## rhombohedral perovskite potassium metaniobate, +1.5% shear deformation between [11-20] and [1-100]
optB86b-vdW results
strain energy: 0.645 meV/atom
stress in shear: 1.055 GPa